First-principles data

- Ag₃Sn₄ (space group R-3m): HSE (remark: without LO-TO splitting) top optical phonon 166 cm-1
- CePdSb (space group P63/mmc): r²SCAN (remark: without LO-TO splitting) top optical phonon 188 cm-1
- K3Mg2BiO6 (space group C2/m): HSE volume 14 Å³/atom
- AlB2-type tantalum diboride: HISS density of states within about 0.4 eV of the Fermi level 0.286 states/eV per atom
- manganese(II) metasilicate (space group R-3), same cell size and shape as MnGeO₃: r²SCAN mean distance to the nearest neighbour 1.891 Å, mean distance from the Si site to its 6 nearest neighbours 1.850 Å
- rhombohedral trinickel carbide: SCAN density of states within about 0.2 eV of the Fermi level 0.618 states/eV per atom
- TaPt (space group Pmma): r²SCAN (remark: doubtful: the average over energy may be far from the value at the Fermi level itself, and can even change the other way) density of states within about 0.2 eV of the Fermi level 0.772 states/eV per atom
- KMg₂InSe₂S₂ (space group Fmm2): GGA-PBEsol shear modulus (Hill average) 10.07 GPa, Young's modulus (Hill average) 27.32 GPa, highest zone-centre vibration of the computed cell 319.1 cm⁻¹, Poisson's ratio (Hill average) 0.356, longitudinal speed of sound in a polycrystal 3.701 km/s, transverse speed of sound in a polycrystal 1.748 km/s
- dititanium carbide (space group P-31m), same cell size and shape as W₂C: HSE theoretical band gap 0.0 eV
- Mg₂Cd₂Hg₂TeS₅ (space group C2): MACE-MPA-0 (machine-learned potential) (remark: without LO-TO splitting) top optical phonon 305 cm-1
- K₃BAsP (space group Cc): r²SCAN (remark: doubtful) mean electron mass 0.69 m_e
- Rh₃NiGa₂ (space group P-3m1), +0.75% shear deformation between [0001] and [11-20]: GGA-PBEsol (remark: doubtful: two programs disagree under PBEsol) net moment 0.1 μB/atom
- CaPt₂B₂C (space group I4/mmm): PET-OMat-S (machine-learned potential) bulk modulus 184 GPa
- TiMo₃S₆Te₂ (space group P3m1), ε_biax = -1.5% in the (0001) plane: r²SCAN+D3(BJ) theoretical band gap 0.0 eV
- NaAuGeSe₂ (space group P2/c): HSE theoretical smallest direct gap 2.131 eV
- MnAlSn (space group I4mm): r²SCAN (remark: doubtful) hole mass (harmonic mean over directions) 1.688 m_e